Computed values

## Be4Zn4S5Se3 [R3m]
r²SCAN results
mean electron effective mass: 0.30 m_e

## Mg3HgS4 [Cmmm]
TPSS results
mean electron effective mass: 0.27 m_e